Calculated properties

With DD-PBE0 on HSE06 geometries, we obtain for the barium–barium complex (Ba_Hf–Ba_Hf) in monoclinic HfO₂ (charge -1, spin 1/2, about C1 symmetry, nucleus: Hf with 7 O at 2.07 to 2.32 Å, 3.79 Å from the atom with the most spin) (remark: this charge is never the stable one) a local spin population from Voronoi analysis of 0.011 electrons.